Calculated properties

Compound & Symmetry & Case & Method & Remark & ²⁹Si a$_{iso}$ [MHz] & ²⁹Si anisotropic hyperfine parameter b (with A∥ = a + 2b) [MHz] \\
\hline
diamond cubic Si & Fd-3m & vacancy of Si next to a vacancy of Si, charge +1, spin 1/2, about C2h symmetry, nucleus: Si with 4 Si at 2.35 to 2.38 Å, 3.81 Å from the atom with the most spin, mean of 4 alike & PBEsol on HSE06 geometries & the ground state is unsure; not the lowest state that a search found; the isotropic part lacks core polarization & -11.5 & -1.53 \\